Relaxed structures from a DFT study of Cu on Si's site at the Si core of the basal 90° Shockley partial in SiC (P63mc)

They can include metastable forms and reference structures, such as a clean host or a free molecule. Learned potentials proposed many of the starting structures, and made any amorphous part.

The defect in the dipole's cell (C448CuSi447, charge +1), relaxed in r2SCAN:
896
Lattice="19.5304 -20.1947 -1.4829 17.7455 20.1947 1.5496 0 0 12.3107" pbc="T T T"
C 7.006 -2.977 -0.084
Si 5.326 -2.253 -0.1
C 19.087 -17.97 -0.02
Si 20.893 -17.347 -0.025
C 20.977 -15.454 -0.004
C 15.683 -15.418 0.003
Si 17.461 -14.796 0.004
Si 22.773 -14.831 0
C 17.498 -12.905 0.02
C 22.812 -12.927 0.023
Si 15.738 -12.267 0.022
Si 21.04 -12.289 0.023
Si 26.388 -12.324 0.044
C 10.431 -10.405 0.026
C 15.737 -10.39 0.036
C 21.051 -10.395 0.039
C 26.397 -10.407 0.049
Si 13.965 -9.769 0.036
Si 19.273 -9.76 0.041
Si 24.617 -9.759 0.046
C 8.648 -7.945 0.005
Si 10.42 -7.349 0.038
C 31.796 -5.311 0.033
Si 6.931 -4.849 -0.032
Si 28.17 -4.615 0.044
C 33.697 -2.8 0.01
C 28.155 -2.655 0.028
Si 31.92 -2.154 0.006
C 13.943 -7.893 0.051
C 19.252 -7.863 0.057
C 24.613 -7.844 0.056
C 29.97 -7.836 0.05
Si 15.698 -7.253 0.059
Si 21.024 -7.234 0.059
Si 26.395 -7.198 0.059
C 10.412 -5.502 0.061
C 15.648 -5.371 0.08
C 20.974 -5.341 0.075
C 26.378 -5.278 0.066
Si 12.139 -4.813 0.082
Si 17.396 -4.725 0.081
Si 22.744 -4.701 0.079
C 12.085 -2.929 0.128
C 17.286 -2.833 0.101
C 22.641 -2.803 0.101
Si 15.488 -2.217 0.115
Si 20.811 -2.191 0.1
Si 26.246 -2.123 0.08
C 15.268 -0.332 0.142
C 20.615 -0.305 0.12
C 25.963 -0.289 0.064
Si 18.795 0.323 0.115
Si 24.116 0.381 0.13
Si 10.32 -2.405 0.155
Si 13.437 0.279 0.192
C 9.898 -0.572 0.451
C 8.307 -0.558 1.101
Si 7.887 -2.389 1.442
C 2.917 -0.319 1.421
Si 4.751 0.291 1.371
C 4.932 2.181 1.434
Si 6.776 2.764 1.439
Si 18.238 -17.33 1.523
C 23.652 -15.476 1.534
C 18.323 -15.44 1.539
Si 14.836 -14.764 1.548
Si 20.108 -14.813 1.539
Si 7.765 -7.345 1.538
C 7.777 -5.49 1.521
C 4.427 -2.874 1.451
Si 2.702 -2.214 1.457
Si 34.646 -2.185 1.542
C 34.842 -0.289 1.514
C 29.465 -0.199 1.489
Si 36.662 0.335 1.517
Si 31.371 0.422 1.523
C 31.562 2.293 1.541
Si 33.352 2.895 1.542
C 6.818 4.671 1.494
Si 10.429 10.427 1.542
C 15.795 12.311 1.533
C 21.098 12.285 1.535
Si 17.58 12.932 1.53
Si 22.869 12.89 1.535
Si 12.235 12.971 1.53
C 17.634 14.827 1.512
C 22.904 14.766 1.513
Si 14.082 15.488 1.512
Si 19.427 15.453 1.505
C 19.539 17.351 1.476
Si 17.794 17.996 1.482
C 25.486 -12.953 1.576
C 14.859 -12.885 1.56
C 20.149 -12.915 1.558
Si 13.097 -12.254 1.562
Si 18.384 -12.28 1.561
Si 23.711 -12.302 1.567
C 13.091 -10.393 1.573
C 18.388 -10.392 1.576
C 23.724 -10.398 1.581
Si 11.315 -9.795 1.569
Si 16.615 -9.759 1.579
Si 21.942 -9.759 1.581
Si 27.29 -9.761 1.591
C 11.303 -7.936 1.578
C 16.59 -7.871 1.595
C 21.929 -7.855 1.595
C 27.294 -7.834 1.595
Si 13.055 -7.29 1.592
Si 18.354 -7.241 1.598
Si 23.708 -7.219 1.598
Si 29.077 -7.192 1.59
C 13.021 -5.418 1.617
C 18.3 -5.354 1.616
C 23.673 -5.317 1.612
C 29.088 -5.262 1.582
Si 9.541 -4.913 1.602
Si 14.755 -4.748 1.623
Si 20.059 -4.716 1.617
Si 25.453 -4.657 1.616
Si 30.909 -4.67 1.574
C 19.947 -2.823 1.633
C 30.966 -2.754 1.555
C 25.387 -2.749 1.64
Si 18.137 -2.202 1.64
Si 23.53 -2.17 1.638
Si 29.16 -2.104 1.554
Si 21.484 0.34 1.65
C 10.514 2.084 1.647
C 15.953 2.202 1.64
C 21.288 2.227 1.623
C 26.492 2.464 1.603
Si 12.31 2.767 1.643
Si 17.717 2.836 1.626
Si 23.027 2.874 1.622
Si 28.163 3.064 1.567
C 12.242 4.67 1.6
C 17.626 4.725 1.601
C 22.942 4.758 1.595
C 28.208 4.906 1.563
Si 8.627 5.281 1.56
Si 14.026 5.329 1.597
Si 19.39 5.364 1.595
Si 24.683 5.43 1.588
Si 29.959 5.482 1.561
C 8.636 7.212 1.554
C 13.995 7.237 1.575
C 19.345 7.257 1.576
C 24.653 7.302 1.573
C 29.965 7.342 1.57
Si 12.206 7.858 1.567
Si 17.563 7.879 1.573
Si 22.876 7.896 1.573
Si 28.186 7.935 1.57
C 12.207 9.773 1.55
C 17.551 9.771 1.555
C 22.859 9.768 1.56
Si 15.776 10.407 1.551
Si 21.09 10.398 1.554
Si 26.398 10.388 1.565
C 9.556 -3.084 1.666
C 14.656 -2.856 1.652
Si 12.871 -2.258 1.676
C 17.942 -0.317 1.652
C 23.339 -0.284 1.672
Si 16.122 0.309 1.671
Cu 26.829 0.495 1.672
C 12.584 -0.376 1.758
Si 10.709 0.186 1.89
Si 7.489 0.206 2.749
C 5.611 -0.36 2.881
Si 6.931 -4.849 3.046
C 7.006 -2.976 2.994
Si 5.326 -2.253 2.978
C 32.203 -0.261 3.033
Si 2.059 0.32 2.969
Si 28.812 0.599 3.026
C 7.683 2.103 2.969
C 2.23 2.211 2.991
Si 4.05 2.823 2.982
Si 5.928 5.326 3.035
C 20.282 14.809 3.048
Si 22.064 15.424 3.043
Si 16.767 15.466 3.047
C 16.873 17.367 3.025
C 19.092 -17.97 3.059
Si 20.894 -17.346 3.053
C 20.978 -15.453 3.074
C 15.689 -15.419 3.081
Si 17.464 -14.796 3.082
Si 22.773 -14.831 3.077
C 17.499 -12.905 3.097
C 22.812 -12.927 3.101
Si 15.74 -12.267 3.101
Si 21.041 -12.289 3.101
Si 26.388 -12.324 3.122
C 10.431 -10.404 3.105
C 15.737 -10.39 3.114
C 21.051 -10.394 3.116
C 26.398 -10.407 3.127
Si 13.965 -9.768 3.115
Si 19.273 -9.759 3.118
Si 24.618 -9.758 3.123
C 8.647 -7.945 3.083
C 13.943 -7.892 3.13
C 19.252 -7.863 3.134
C 24.615 -7.842 3.134
C 29.971 -7.837 3.131
Si 10.42 -7.349 3.116
Si 15.698 -7.253 3.137
Si 21.024 -7.234 3.137
Si 26.397 -7.195 3.136
C 10.412 -5.502 3.139
C 26.386 -5.276 3.147
C 31.803 -5.318 3.113
Si 28.183 -4.614 3.125
C 33.715 -2.809 3.087
C 28.188 -2.662 3.111
Si 31.946 -2.157 3.083
Si 34.018 0.354 3.056
C 34.192 2.242 3.073
C 29.005 2.419 3.099
Si 9.547 2.689 3.138
Si 25.629 2.963 3.134
Si 30.768 2.969 3.094
C 9.529 4.622 3.117
C 14.944 4.708 3.141
C 20.291 4.736 3.135
C 25.564 4.838 3.133
C 30.814 4.832 3.097
Si 11.324 5.292 3.13
Si 16.718 5.352 3.135
Si 22.045 5.381 3.13
Si 27.309 5.487 3.102
C 11.313 7.215 3.108
C 16.676 7.251 3.114
C 22.004 7.267 3.114
C 27.302 7.343 3.109
Si 9.531 7.856 3.093
Si 14.888 7.87 3.111
Si 20.226 7.884 3.111
Si 25.524 7.921 3.111
C 9.537 9.779 3.082
C 14.882 9.772 3.092
C 20.209 9.768 3.095
C 25.512 9.78 3.105
Si 13.104 10.412 3.086
Si 18.439 10.404 3.091
Si 23.738 10.391 3.096
C 13.122 12.329 3.071
C 18.454 12.301 3.072
C 23.738 12.263 3.079
Si 14.914 12.944 3.069
Si 20.231 12.92 3.07
C 14.963 14.845 3.052
C 15.648 -5.371 3.158
C 20.974 -5.341 3.151
Si 12.139 -4.814 3.16
Si 17.396 -4.726 3.158
Si 22.745 -4.699 3.153
C 12.085 -2.929 3.206
C 17.285 -2.834 3.177
C 22.643 -2.803 3.167
Si 10.32 -2.405 3.233
Si 15.488 -2.217 3.192
Si 20.815 -2.193 3.169
Si 26.295 -2.096 3.185
C 15.267 -0.333 3.218
C 20.625 -0.307 3.176
Si 18.801 0.323 3.181
Si 24.219 0.387 3.199
C 13.255 2.17 3.193
C 18.629 2.214 3.165
C 23.922 2.26 3.159
Si 15.03 2.817 3.174
Si 20.382 2.85 3.156
Si 13.436 0.279 3.268
C 26.113 -0.255 3.371
C 9.898 -0.572 3.529
C 8.307 -0.558 4.179
Si 4.75 0.291 4.449
C 4.426 -2.874 4.529
Si 7.887 -2.39 4.519
Si 2.701 -2.214 4.535
C 2.915 -0.318 4.5
C 29.606 -0.199 4.492
C 4.931 2.181 4.512
Si 6.775 2.764 4.517
C 17.985 19.892 4.536
Si 18.24 -17.33 4.602
C 23.652 -15.476 4.612
C 18.325 -15.44 4.617
Si 14.837 -14.764 4.622
Si 20.108 -14.812 4.617
C 14.859 -12.885 4.636
C 20.149 -12.915 4.636
Si 13.095 -12.258 4.638
Si 18.384 -12.28 4.639
Si 23.711 -12.302 4.645
Si 11.315 -9.796 4.647
Si 7.765 -7.345 4.616
C 7.777 -5.49 4.599
C 30.99 -2.763 4.634
Si 34.654 -2.187 4.622
Si 29.202 -2.077 4.616
C 34.857 -0.29 4.596
Si 36.668 0.334 4.597
Si 31.404 0.397 4.57
C 31.585 2.282 4.614
Si 33.361 2.891 4.617
C 6.818 4.671 4.572
C 28.184 4.889 4.639
Si 8.627 5.281 4.638
Si 29.952 5.471 4.638
C 8.636 7.212 4.631
C 29.958 7.335 4.647
Si 12.207 7.858 4.645
Si 28.183 7.937 4.648
C 12.208 9.773 4.628
C 17.551 9.771 4.633
C 22.857 9.77 4.637
Si 10.43 10.426 4.621
Si 15.776 10.406 4.628
Si 21.089 10.399 4.631
Si 26.397 10.389 4.643
C 15.795 12.311 4.61
C 21.097 12.286 4.613
Si 17.58 12.932 4.608
Si 22.869 12.891 4.613
Si 12.237 12.967 4.61
C 17.635 14.827 4.589
C 22.903 14.767 4.591
Si 14.088 15.483 4.59
Si 19.427 15.453 4.582
C 19.54 17.351 4.553
Si 17.795 17.995 4.558
C 25.486 -12.953 4.654
C 13.09 -10.395 4.65
C 18.389 -10.392 4.654
C 23.724 -10.397 4.658
Si 16.615 -9.759 4.656
Si 21.942 -9.76 4.659
Si 27.291 -9.761 4.669
C 11.303 -7.937 4.656
C 16.59 -7.871 4.673
C 21.928 -7.856 4.673
C 27.295 -7.833 4.673
Si 13.055 -7.29 4.67
Si 18.354 -7.241 4.676
Si 23.706 -7.22 4.675
Si 29.079 -7.19 4.671
C 13.021 -5.418 4.695
C 18.3 -5.353 4.693
C 23.668 -5.321 4.687
C 29.093 -5.257 4.665
Si 9.54 -4.913 4.679
Si 14.755 -4.748 4.701
Si 20.059 -4.715 4.693
Si 25.448 -4.662 4.691
Si 30.918 -4.672 4.654
C 9.555 -3.084 4.743
C 14.656 -2.856 4.73
C 19.947 -2.821 4.705
C 25.37 -2.767 4.709
Si 18.137 -2.202 4.713
Si 23.52 -2.166 4.704
C 17.943 -0.316 4.721
C 23.311 -0.279 4.714
Si 16.122 0.309 4.744
Si 21.475 0.339 4.706
C 10.515 2.084 4.724
C 15.953 2.202 4.716
C 21.279 2.227 4.695
C 26.449 2.389 4.713
Si 12.311 2.767 4.72
Si 17.717 2.836 4.7
Si 23.017 2.874 4.688
Si 28.167 3.05 4.65
C 12.242 4.67 4.678
C 17.626 4.725 4.676
C 22.937 4.759 4.67
Si 14.027 5.329 4.674
Si 19.39 5.364 4.67
Si 24.674 5.439 4.659
C 13.996 7.237 4.652
C 19.346 7.257 4.652
C 24.648 7.309 4.652
Si 17.563 7.879 4.65
Si 22.873 7.899 4.65
Si 12.871 -2.258 4.753
C 12.584 -0.376 4.835
Si 10.709 0.186 4.967
Si 26.664 0.547 4.971
Si 7.489 0.206 5.827
C 5.611 -0.36 5.959
Si 28.824 0.567 5.995
C 7.683 2.103 6.046
C 19.089 -17.97 6.14
Si 20.893 -17.347 6.132
Si 6.931 -4.849 6.123
C 7.005 -2.976 6.072
Si 5.325 -2.253 6.055
C 32.22 -0.264 6.111
Si 2.057 0.32 6.05
Si 34.02 0.353 6.134
C 2.23 2.211 6.07
Si 4.049 2.823 6.06
Si 5.928 5.326 6.113
Si 14.916 12.942 6.147
Si 20.231 12.92 6.147
C 14.966 14.842 6.131
C 20.281 14.81 6.126
Si 22.064 15.424 6.121
Si 16.769 15.465 6.125
C 16.879 17.364 6.104
C 20.978 -15.454 6.152
C 15.687 -15.42 6.157
Si 17.462 -14.797 6.158
Si 22.773 -14.831 6.155
C 17.499 -12.905 6.175
C 22.812 -12.927 6.179
Si 15.739 -12.268 6.177
Si 21.041 -12.289 6.178
Si 26.388 -12.324 6.2
C 10.43 -10.406 6.183
C 15.737 -10.39 6.192
C 21.051 -10.395 6.194
C 26.398 -10.407 6.204
Si 13.965 -9.77 6.192
Si 19.273 -9.76 6.196
Si 24.618 -9.758 6.201
C 8.648 -7.945 6.161
C 13.943 -7.893 6.207
C 19.251 -7.863 6.212
C 24.614 -7.841 6.212
C 29.972 -7.837 6.209
Si 10.42 -7.349 6.194
Si 15.699 -7.253 6.214
Si 21.023 -7.234 6.214
Si 26.398 -7.195 6.213
C 10.412 -5.502 6.217
C 15.648 -5.37 6.235
C 20.972 -5.341 6.228
C 26.383 -5.274 6.222
C 31.806 -5.322 6.193
Si 12.14 -4.813 6.237
Si 17.397 -4.725 6.236
Si 22.741 -4.7 6.227
Si 28.174 -4.596 6.196
C 22.633 -2.802 6.238
C 33.721 -2.812 6.166
C 28.165 -2.612 6.174
Si 20.807 -2.189 6.243
Si 31.956 -2.157 6.161
C 20.61 -0.304 6.244
C 18.623 2.214 6.241
C 34.198 2.242 6.152
C 23.878 2.258 6.243
C 29.024 2.414 6.159
Si 9.547 2.689 6.215
Si 20.374 2.85 6.23
Si 25.571 2.986 6.225
Si 30.774 2.963 6.157
C 9.53 4.622 6.194
C 14.944 4.708 6.218
C 20.288 4.736 6.212
C 25.551 4.843 6.205
C 30.818 4.831 6.17
Si 11.324 5.292 6.207
Si 16.718 5.351 6.212
Si 22.04 5.383 6.205
Si 27.301 5.486 6.179
C 11.313 7.215 6.186
C 16.677 7.251 6.192
C 22.002 7.268 6.191
C 27.298 7.341 6.185
Si 9.531 7.856 6.171
Si 14.889 7.87 6.188
Si 20.224 7.884 6.189
Si 25.521 7.923 6.188
C 9.537 9.779 6.16
C 14.883 9.771 6.17
C 20.208 9.768 6.173
C 25.512 9.781 6.183
Si 13.105 10.411 6.165
Si 18.438 10.404 6.169
Si 23.737 10.391 6.174
C 13.123 12.326 6.151
C 18.454 12.301 6.15
C 23.737 12.264 6.157
C 12.085 -2.929 6.283
C 17.287 -2.832 6.253
Si 10.32 -2.405 6.311
Si 15.489 -2.217 6.269
Si 26.22 -2.094 6.255
C 15.27 -0.332 6.294
Si 13.438 0.279 6.345
Si 18.793 0.323 6.254
Si 24.059 0.366 6.297
C 13.255 2.17 6.271
Si 15.031 2.817 6.251
C 25.834 -0.24 6.411
C 9.898 -0.572 6.607
C 8.307 -0.558 7.257
C 29.618 -0.203 7.546
Si 4.75 0.291 7.527
C 4.427 -2.874 7.607
Si 7.887 -2.389 7.597
Si 2.701 -2.213 7.614
C 2.915 -0.318 7.579
Si 31.391 0.393 7.633
C 4.931 2.181 7.59
Si 6.775 2.764 7.595
C 6.818 4.671 7.65
C 19.539 17.351 7.633
Si 17.794 17.996 7.639
C 17.981 19.892 7.621
Si 18.234 -17.331 7.681
C 23.652 -15.476 7.69
C 18.321 -15.441 7.695
Si 14.833 -14.767 7.696
Si 20.107 -14.813 7.695
C 25.486 -12.953 7.731
C 14.857 -12.887 7.713
C 20.148 -12.915 7.714
Si 13.093 -12.261 7.715
Si 18.383 -12.28 7.716
Si 23.711 -12.302 7.722
C 13.089 -10.398 7.728
C 18.388 -10.393 7.732
C 23.723 -10.397 7.736
Si 11.315 -9.796 7.724
Si 16.615 -9.759 7.734
Si 21.941 -9.761 7.736
Si 27.291 -9.761 7.746
C 11.303 -7.937 7.733
C 27.295 -7.834 7.75
Si 7.766 -7.345 7.693
Si 13.055 -7.29 7.748
Si 29.076 -7.187 7.744
C 7.777 -5.49 7.677
C 29.087 -5.248 7.735
Si 30.914 -4.669 7.728
C 30.981 -2.765 7.706
Si 34.647 -2.186 7.703
Si 29.194 -2.067 7.683
C 34.836 -0.288 7.689
Si 36.658 0.335 7.682
C 31.585 2.279 7.685
Si 33.357 2.89 7.69
Si 28.166 3.045 7.692
C 28.181 4.885 7.709
Si 8.627 5.281 7.715
Si 19.389 5.364 7.749
Si 24.667 5.44 7.74
Si 29.951 5.468 7.708
C 8.636 7.212 7.709
C 13.996 7.237 7.73
C 19.345 7.257 7.731
C 24.647 7.307 7.731
C 29.956 7.332 7.723
Si 12.207 7.858 7.723
Si 17.563 7.879 7.728
Si 22.871 7.898 7.729
Si 28.182 7.934 7.725
C 12.208 9.773 7.706
C 17.551 9.771 7.711
C 22.857 9.769 7.715
Si 10.43 10.426 7.699
Si 15.776 10.406 7.706
Si 21.088 10.399 7.709
Si 26.398 10.389 7.721
C 15.795 12.311 7.69
C 21.097 12.286 7.69
Si 17.58 12.932 7.686
Si 22.869 12.891 7.691
Si 12.238 12.966 7.688
C 17.635 14.827 7.668
C 22.903 14.767 7.668
Si 14.091 15.481 7.669
Si 19.427 15.453 7.661
C 16.59 -7.871 7.75
C 21.926 -7.857 7.75
Si 18.354 -7.241 7.753
Si 23.704 -7.221 7.752
C 13.021 -5.418 7.772
C 18.299 -5.353 7.771
C 23.662 -5.321 7.765
Si 9.541 -4.913 7.757
Si 14.755 -4.747 7.779
Si 20.058 -4.714 7.771
Si 25.44 -4.669 7.764
C 9.556 -3.084 7.821
C 14.658 -2.855 7.807
C 19.947 -2.819 7.785
C 25.345 -2.771 7.783
Si 12.872 -2.257 7.831
Si 18.137 -2.2 7.792
Si 23.484 -2.171 7.786
C 17.943 -0.314 7.801
C 23.205 -0.289 7.811
Si 16.122 0.31 7.823
Si 21.417 0.338 7.797
C 10.515 2.084 7.802
C 15.952 2.202 7.794
C 21.258 2.228 7.778
C 26.432 2.403 7.76
Si 12.312 2.767 7.798
Si 17.715 2.836 7.78
Si 22.99 2.882 7.768
C 12.243 4.669 7.755
C 17.625 4.725 7.755
C 22.929 4.763 7.75
Si 14.027 5.328 7.752
C 12.586 -0.375 7.912
Si 26.607 0.555 7.935
Si 10.71 0.186 8.045
Si 7.489 0.206 8.904
C 5.612 -0.36 9.036
Si 28.763 0.572 8.981
C 7.006 -2.976 9.149
Si 5.326 -2.253 9.133
Si 2.057 0.32 9.128
C 7.684 2.103 9.124
C 2.229 2.211 9.148
Si 4.049 2.823 9.138
C 19.085 -17.97 9.217
Si 20.891 -17.347 9.209
C 20.977 -15.454 9.23
C 15.682 -15.419 9.234
Si 17.46 -14.797 9.235
Si 22.772 -14.832 9.233
C 8.648 -7.945 9.238
Si 6.931 -4.849 9.201
C 33.702 -2.803 9.246
C 28.144 -2.62 9.242
Si 31.928 -2.154 9.242
C 32.146 -0.256 9.219
Si 33.99 0.358 9.228
C 34.185 2.242 9.233
C 29.007 2.401 9.211
Si 30.762 2.96 9.216
C 30.81 4.826 9.243
Si 5.928 5.326 9.19
Si 9.531 7.856 9.249
C 9.537 9.779 9.238
C 14.883 9.771 9.248
Si 13.105 10.412 9.243
Si 18.438 10.404 9.247
C 13.123 12.327 9.231
C 18.454 12.301 9.228
C 23.738 12.263 9.234
Si 14.915 12.943 9.227
Si 20.231 12.92 9.225
C 14.964 14.843 9.212
C 20.282 14.81 9.204
Si 22.064 15.424 9.199
Si 16.768 15.466 9.205
C 16.874 17.367 9.184
C 17.498 -12.906 9.252
C 22.811 -12.927 9.256
Si 15.738 -12.268 9.254
Si 21.04 -12.29 9.256
Si 26.388 -12.324 9.277
C 10.431 -10.407 9.259
C 15.737 -10.391 9.269
C 21.05 -10.395 9.272
C 26.397 -10.407 9.282
Si 13.965 -9.769 9.269
Si 19.272 -9.76 9.274
Si 24.617 -9.759 9.278
C 13.943 -7.893 9.284
C 19.25 -7.864 9.289
C 24.612 -7.843 9.289
C 29.97 -7.835 9.285
Si 10.42 -7.349 9.271
Si 15.699 -7.253 9.292
Si 21.022 -7.235 9.292
Si 26.396 -7.199 9.289
C 10.412 -5.502 9.294
C 15.649 -5.37 9.313
C 20.97 -5.342 9.307
C 26.378 -5.28 9.295
C 31.799 -5.314 9.273
Si 12.14 -4.813 9.315
Si 17.397 -4.724 9.314
Si 22.738 -4.703 9.31
Si 28.166 -4.602 9.268
C 17.288 -2.831 9.333
C 22.627 -2.805 9.328
Si 15.49 -2.216 9.348
Si 20.8 -2.189 9.329
Si 26.204 -2.121 9.318
C 20.592 -0.304 9.344
Si 18.784 0.323 9.344
Si 23.996 0.37 9.348
C 13.255 2.17 9.349
C 18.62 2.215 9.324
C 23.874 2.262 9.313
Si 9.547 2.689 9.293
Si 15.031 2.817 9.33
Si 20.369 2.852 9.316
Si 25.57 2.984 9.282
C 9.53 4.622 9.272
C 14.944 4.708 9.297
C 20.286 4.737 9.293
C 25.552 4.836 9.283
Si 11.324 5.292 9.285
Si 16.718 5.351 9.291
Si 22.037 5.384 9.288
Si 27.304 5.477 9.256
C 11.313 7.215 9.264
C 16.677 7.251 9.27
C 22.001 7.269 9.271
C 27.299 7.334 9.264
Si 14.888 7.87 9.266
Si 20.223 7.884 9.268
Si 25.522 7.922 9.267
C 20.208 9.768 9.251
C 25.513 9.78 9.26
Si 23.738 10.391 9.252
C 12.085 -2.929 9.361
Si 10.32 -2.405 9.388
C 15.271 -0.331 9.374
C 25.789 -0.251 9.374
Si 13.438 0.279 9.424
C 9.898 -0.572 9.684
C 8.307 -0.558 10.334
Si 4.751 0.291 10.604
C 4.427 -2.874 10.684
Si 7.887 -2.39 10.675
Si 2.702 -2.214 10.691
C 2.917 -0.319 10.655
C 29.308 -0.166 10.691
Si 31.322 0.433 10.737
C 4.932 2.181 10.667
Si 6.776 2.764 10.672
C 6.818 4.671 10.727
C 17.634 14.827 10.746
C 22.904 14.766 10.746
Si 14.084 15.486 10.747
Si 19.427 15.453 10.739
C 19.538 17.351 10.711
Si 17.793 17.996 10.717
C 17.981 19.892 10.699
Si 18.232 -17.331 10.757
C 23.652 -15.476 10.767
C 18.319 -15.441 10.772
Si 14.835 -14.763 10.776
Si 20.106 -14.813 10.772
C 25.486 -12.953 10.809
C 14.858 -12.886 10.791
C 20.148 -12.915 10.791
Si 13.096 -12.257 10.792
Si 18.383 -12.28 10.794
Si 23.71 -12.303 10.8
C 13.09 -10.395 10.803
C 18.388 -10.393 10.809
C 23.723 -10.398 10.814
Si 11.315 -9.796 10.801
Si 16.615 -9.759 10.811
Si 21.941 -9.761 10.814
Si 27.29 -9.761 10.824
C 11.303 -7.937 10.81
C 16.59 -7.871 10.828
C 21.926 -7.858 10.828
C 27.293 -7.833 10.828
Si 7.766 -7.345 10.771
Si 13.055 -7.29 10.825
Si 18.354 -7.241 10.831
Si 23.703 -7.224 10.831
Si 29.074 -7.189 10.821
C 7.777 -5.49 10.754
C 13.021 -5.418 10.85
C 18.3 -5.353 10.849
C 23.662 -5.326 10.844
C 29.08 -5.252 10.811
Si 9.541 -4.913 10.834
Si 25.44 -4.676 10.84
Si 30.899 -4.66 10.804
C 30.943 -2.736 10.783
Si 34.642 -2.184 10.779
Si 29.124 -2.084 10.78
C 34.832 -0.288 10.762
Si 36.657 0.335 10.757
C 31.557 2.294 10.766
C 26.452 2.356 10.822
Si 33.349 2.893 10.769
Si 28.182 3.021 10.764
C 12.242 4.669 10.833
C 17.625 4.725 10.835
C 22.933 4.762 10.829
C 28.18 4.862 10.788
Si 8.627 5.281 10.793
Si 14.027 5.329 10.83
Si 19.389 5.365 10.83
Si 24.671 5.441 10.821
Si 29.949 5.462 10.786
C 8.636 7.212 10.787
C 13.996 7.237 10.808
C 19.345 7.257 10.81
C 24.648 7.308 10.806
C 29.955 7.327 10.802
Si 12.207 7.858 10.801
Si 17.563 7.879 10.806
Si 22.872 7.899 10.807
Si 28.182 7.934 10.803
C 12.207 9.773 10.784
C 17.551 9.771 10.789
C 22.858 9.77 10.793
Si 10.429 10.427 10.776
Si 15.776 10.406 10.784
Si 21.089 10.399 10.787
Si 26.398 10.388 10.799
C 15.796 12.311 10.768
C 21.097 12.286 10.768
Si 17.58 12.932 10.764
Si 22.869 12.89 10.769
Si 12.236 12.97 10.767
Si 14.755 -4.747 10.856
Si 20.059 -4.715 10.851
C 9.556 -3.084 10.898
C 14.657 -2.855 10.885
C 19.947 -2.82 10.869
C 25.353 -2.785 10.857
Si 12.871 -2.257 10.909
Si 18.136 -2.201 10.874
Si 23.498 -2.171 10.87
C 17.941 -0.315 10.889
C 23.243 -0.282 10.908
Si 16.121 0.31 10.905
Si 21.435 0.338 10.888
Si 26.376 0.544 10.874
C 10.515 2.084 10.88
C 15.952 2.202 10.874
C 21.27 2.229 10.859
Si 12.311 2.767 10.876
Si 17.715 2.836 10.861
Si 23.004 2.882 10.856
C 12.585 -0.375 10.99
Si 10.71 0.186 11.123
Si 7.489 0.206 11.982
C 5.612 -0.36 12.114
Si 2.059 0.32 12.203
C 7.684 2.103 12.201
C 2.23 2.211 12.225
Si 4.05 2.823 12.215
C 32.128 -0.251 12.279
Si 33.988 0.359 12.294
Si 28.813 0.621 12.303
C 34.178 2.243 12.308
C 29.002 2.424 12.318
Si 30.767 2.975 12.313
C 9.53 4.622 12.35
C 25.562 4.837 12.345
C 30.811 4.833 12.326
Si 5.928 5.326 12.268
Si 27.312 5.478 12.34
C 11.313 7.215 12.341
C 16.676 7.251 12.348
C 22.003 7.268 12.348
C 27.303 7.336 12.339
Si 9.531 7.856 12.326
Si 14.888 7.87 12.344
Si 20.225 7.884 12.346
Si 25.525 7.919 12.344
C 9.536 9.779 12.315
C 14.882 9.772 12.326
C 20.209 9.768 12.329
C 25.513 9.778 12.338
Si 13.104 10.412 12.32
Si 18.439 10.404 12.324
Si 23.739 10.39 12.33
C 13.122 12.328 12.307
C 18.454 12.301 12.306
C 23.738 12.263 12.312
Si 14.914 12.945 12.303
Si 20.231 12.92 12.303
C 14.962 14.846 12.288
C 20.282 14.809 12.282
Si 22.065 15.424 12.276
Si 16.766 15.467 12.281
C 16.87 17.368 12.261
C 13.255 2.17 12.427
C 18.627 2.214 12.403
C 23.91 2.262 12.389
Si 9.547 2.689 12.371
Si 15.03 2.817 12.408
Si 20.379 2.85 12.396
Si 25.617 2.974 12.411
C 14.944 4.708 12.375
C 20.29 4.736 12.372
Si 11.324 5.292 12.363
Si 16.718 5.352 12.369
Si 22.043 5.382 12.367
C 17.984 19.892 13.772
